DFT results

crystal & system & functional & remark & result \\
\hline
amorphous SiO₂ with a surface OH density of 4.1 nm⁻² & O atom (bonded to C and Al, and to Si of the surface) of intact adsorbed AlMe2(OiPr), adsorbed at a surface density of 0.69 × 10¹⁴ per cm² & r2SCAN ΔSCF on r2SCAN+rVV10 geometries & its lab check passed, but had no case like this; one small patch, and a learned potential made the glass; the surface is metastable, as it has a lower form; at best metastable, as a reacted form is lower & oxygen 1s ionisation energy referred to the adsorbate-free surface's vacuum level after calibration against a single measured line 538.70 eV; O 1s CLS relative to the substrate component 0.49 eV; initial-state O 1s chemical shift referenced to the substrate signal 0.77 eV; final-state component of the O 1s CLS (referenced to the substrate line) -0.28 eV \\
hydroxylated m-HfO₂(1̄11) slab with 2.3 singly coordinated and 2.3 bridge-bonded OH groups per nm² of surface & surface O atom (bonded to 2 Hf, and to Hf of the adsorbate; 0.6 Å below the adsorbate-free surface's top heavy atom) beside the adsorbed product of the step O-H* + O-HfCl3* → (O)2HfCl2* + HCl (earlier: HfCl4 binds at O-H and loses Cl as HCl), adsorbed at a surface density of 0.76 × 10¹⁴ per cm² & r2SCAN ΔSCF on r2SCAN+rVV10 geometries & its lab check passed, but had no case like this; the product may have lower forms & oxygen 1s ionisation energy referred to the adsorbate-free surface's vacuum level after calibration against a single measured line 535.76 eV; O 1s CLS relative to the substrate component 0.56 eV; initial-state O 1s chemical shift referenced to the substrate signal 0.35 eV; final-state component of the O 1s CLS (referenced to the substrate line) 0.21 eV \\
hydroxylated α-Al2O3(0001), with 15.3 bridging OH per nm² & surface O atom (bonded to H and 2 Al, and to Hf of the adsorbate; donating an H bond to N; level with the adsorbate-free surface's top heavy atom) beside the adsorbed product of the step O-H* + O-Hf(NEtMe)3* → (O)2Hf(NEtMe)2* + HNEtMe (earlier: Hf(NEtMe)4 binds at O-H and loses NEtMe as HNEtMe), coverage 0.73 per nm² & PBEsol ΔSCF on r2SCAN+rVV10 geometries & its lab check passed, but had no case like this; the product may have lower forms & oxygen 1s ionisation energy referred to the adsorbate-free surface's vacuum level after calibration against a single measured line 535.85 eV; O 1s CLS relative to the substrate component 1.51 eV \\